Computed values

Ga5CoSr in P4/mmm, Ba-for-Sr substitution, 1 of 4 replaced / r2SCAN / density of states N(E) averaged over approximately EF ± 0.4 eV 0.421 states/eV per atom
Zn2RhBa(11-20) surface in R3m, slab thickness = 4.4 Å / HSE06 / calculated band gap 0.00 eV
VCa2O3 in Immm, N-for-O substitution (site 1 of 2), 1 of 24 replaced / HSE06 / ΔE_sub 3.91 eV
Ga2InAu4, (10-11)-oriented film, ~11 Å thick, indexed on the ordered crystal's axes / r2SCAN / E_vac − EF 4.51 eV
Rb5H3Cl2 in C2/m, neutral vacancy on the H sublattice (6-fold site), periodic cell with 30 atoms / r2SCAN / total spin moment per cell 1 Bohr magnetons / highest spin moment of any atom 0.018 Bohr magnetons
Si6CGe5 in Pm, neutral vacancy on the Ge sublattice (site 5 of 5), periodic cell with 24 atoms / r2SCAN / density of states N(E) averaged over approximately EF ± 0.4 eV 0.169 states/eV per atom
AgSrF4 in I4/mcm / r2SCAN / density of states N(E) averaged over approximately EF ± 0.4 eV 0.452 states/eV per atom
Sc5BiTe4 in Immm, neutral Sc vacancy (site 3 of 3), 30-atom cell / HSE06 / density of states N(E) averaged over approximately EF ± 0.4 eV 0.503 states/eV per atom
Y3PSb2 in I4/mmm / r²SCAN+SOC / density of states N(E) averaged over approximately EF ± 0.2 eV 0.096 states/eV per atom
NiIr4(1 0 0) surface in I4/m, slab thickness = 6.0 Å / r2SCAN / density of states N(E) averaged over approximately EF ± 0.2 eV 1.447 states/eV per atom
Zn3Au2PdZr3(10-10) surface in P-62m, slab thickness = 12.9 Å / PBEsol / E_vac − EF 4.17 eV
Al3SrSi in I4mm / LDA / density of states N(E) averaged over approximately EF ± 0.4 eV 0.389 states/eV per atom
Co3Si in I4/mcm / HSE06 / density of states N(E) averaged over approximately EF ± 0.4 eV 0.263 states/eV per atom / degree of spin polarisation around EF -14.98 % / highest spin moment of any atom 1.779 Bohr magnetons
SnPbTe2 in R3m, neutral antisite Sn on the Pb sublattice, 28-atom supercell, referenced to the pure elements / vdW-DF3-opt1 (remark: doubtful: it includes the strain energy of another functional's geometry) / formation energy E_f 0.21 eV
PdNiIr10 in I4/mmm / r2SCAN / volume 14.1 A^3/atom
Cu3BaS3 in Pm-3n, neutral native S interstitial, periodic cell with 28 atoms / vdW-DF-C09 / density of states N(E) averaged over approximately EF ± 0.4 eV 0.378 states/eV per atom
ordered PdNiGe0.5Si0.5 in P4mm, Co-for-Ni substitution, 1 of 8 replaced / PBEsol / ΔE_sub 0.14 eV
CuAuPt2 in R-3m / PET-OMAD-S (machine-learned potential) (remark: without LO-TO splitting) / ω_max(Γ) 240 1/cm
ordered In0.4Al0.6P0.4As0.6(1 0 0) surface in C2, slab thickness = 18.2 Å / PET-OMAD-S (machine-learned potential) / surface formation energy 1.01 J/m2
Sn2TaS4Se2 in P1, neutral vacancy on the Sn sublattice (next to 3 S and 3 Se), 36-atom supercell, referenced to the pure elements / rVV10 / formation energy E_f 2.39 eV
ordered MoS0.5Se0.5Te in C2/m, 2D sheet, 1-layer slab / rev-vdW-DF2 / E_f -0.43 eV/atom
SnCoTcTi(1 1 0) surface in F-43m, slab thickness = 4.3 Å / r2SCAN (remark: doubtful) / density of states N(E) averaged over approximately EF ± 0.2 eV 0.697 states/eV per atom / degree of spin polarisation around EF -37.44 % / highest spin moment of any atom 1.405 Bohr magnetons
Nb2AlTiC4 in C2/m / PET-OMat-S (machine-learned potential) / E_f -0.36 eV/atom
gallium antimonide (GaSb) in I-4m2, (1 0 0)-oriented surface, slab thickness = 13.6 Å / HSEsol / calculated band gap 0.00 eV; vs expt.: bulk GaSb (cubic, F-43m): band gap 0.72 eV (300 K)